First-principles data

HSE06 on r2SCAN geometries predicts that InSb (F-43m) with Si replacing 3.12% of the In atoms (4.5×10²⁰ cm⁻³) (neutral dopants in a periodic supercell, lattice constants fixed at the undoped r2SCAN+rVV10 values, without SOC) (remark: this method missed its lab check; the Fermi level is uncertain; the sampled k-points may miss some valleys) has an EF − EV of 1.234 eV and an optical band gap widening of 0.984 eV.

DFT-r2SCAN predicts that InGaZnO4 (R3m) with Sn on 4% of the Zn sites (4.9×10²⁰ cm⁻³) (crystal with Ga and Zn in separate layers, periodic array of neutral dopants, at the undoped r2SCAN lattice, no spin-orbit coupling) (remark: the same calculation in HSE06 missed its lab check) has an EF − EV of 2.742 eV and an optical band gap widening of 0.999 eV.